Computed values

* CoPtNi2Al2(110) slab (P4mm), 4.0 Å film: DFT (PBEsol) mean nearest-neighbour (NN) spacing 2.413 angstrom, geometric slab thickness excluding atomic radii 2.427 angstrom, minimum nearest-neighbour distance 2.378 angstrom
* SrInAlTe4 (P4/nbm), (100) surface, 8.2 Å film: hybrid DFT (HSE06) mean nearest-neighbour (NN) spacing 2.766 angstrom, geometric slab thickness excluding atomic radii 7.286 angstrom, minimum nearest-neighbour distance 2.621 angstrom
* PdAu3In2(100) slab (C2/m), 12.0 Å film: DFT (PBEsol) mean nearest-neighbour (NN) spacing 2.751 angstrom, geometric slab thickness excluding atomic radii 11.30 angstrom, minimum nearest-neighbour distance 2.646 angstrom
* A-type Sm2O3(0001) slab, 5.8 Å film: DFT (PBEsol) mean nearest-neighbour (NN) spacing 2.315 angstrom, geometric slab thickness excluding atomic radii 4.040 angstrom, minimum nearest-neighbour distance 2.251 angstrom
* LaAlWO6(11-20) slab (P312), 7.6 Å film: hybrid DFT (HSE06) mean nearest-neighbour (NN) spacing 1.871 angstrom, geometric slab thickness excluding atomic radii 6.961 angstrom, minimum nearest-neighbour distance 1.764 angstrom
* wolframite-type ScNbO4(110) slab, 7.3 Å film: hybrid DFT (HSE06) mean nearest-neighbour (NN) spacing 1.867 angstrom, geometric slab thickness excluding atomic radii 6.191 angstrom, minimum nearest-neighbour distance 1.829 angstrom
* In2PAs (Pca21), (100) surface, 10.9 Å film: DFT (r2SCAN) mean nearest-neighbour (NN) spacing 2.541 angstrom, geometric slab thickness excluding atomic radii 9.614 angstrom, minimum nearest-neighbour distance 2.466 angstrom
* NiAl2, (100) slab, about 8 Å thick ({100} on the underlying tetragonal axes), with Ga for the outermost Al: DFT (PBEsol) mean nearest-neighbour (NN) spacing 2.472 angstrom, height difference Δz between the highest and lowest atoms 6.345 angstrom, minimum distance d_min from a substitution site to any atom in the rest of the slab 2.645 angstrom
* ErNiC2 (Amm2), (010) surface, 4.5 Å film: DFT (PBEsol) mean nearest-neighbour (NN) spacing 1.739 angstrom, geometric slab thickness excluding atomic radii 3.147 angstrom, minimum nearest-neighbour distance 1.346 angstrom
* zinc blende ZnPo(110) slab, 11.1 Å film: hybrid DFT (HSE06) mean nearest-neighbour (NN) spacing 2.711 angstrom, geometric slab thickness excluding atomic radii 9.382 angstrom, minimum nearest-neighbour distance 2.687 angstrom
* NbRh, (001) film, about 11 Å thick, with Ta for the outermost Nb: DFT (PBEsol) mean nearest-neighbour (NN) spacing 2.642 angstrom, height difference Δz between the highest and lowest atoms 9.100 angstrom, minimum distance d_min from a substitution site to any atom in the rest of the slab 2.610 angstrom
* SnTe (P63/mmc), (10-10) surface, 11.2 Å film: DFT (PBEsol) mean nearest-neighbour (NN) spacing 3.066 angstrom, geometric slab thickness excluding atomic radii 9.801 angstrom, minimum nearest-neighbour distance 3.036 angstrom
* TeAsCl (P63mc), 2D sheet, 2 layers: r²SCAN+D3(BJ) mean nearest-neighbour (NN) spacing 2.738 angstrom, height difference Δz between the highest and lowest atoms 9.473 angstrom, mean interlayer spacing ⟨d⟩ 6.326 angstrom
* Ag7Cu3(110) slab (P4mm), 8.0 Å film: DFT (r2SCAN) mean nearest-neighbour (NN) spacing 2.669 angstrom, geometric slab thickness excluding atomic radii 6.182 angstrom, minimum nearest-neighbour distance 2.384 angstrom
* Pd3Ge(010) slab (Pnma), 11.6 Å film: DFT (r2SCAN) mean nearest-neighbour (NN) spacing 2.414 angstrom, geometric slab thickness excluding atomic radii 10.62 angstrom, minimum nearest-neighbour distance 2.387 angstrom
* Pd2GeSi(110) slab (P4mm), 19.3 Å film: DFT (r2SCAN) mean nearest-neighbour (NN) spacing 2.481 angstrom, geometric slab thickness excluding atomic radii 17.34 angstrom, minimum nearest-neighbour distance 2.400 angstrom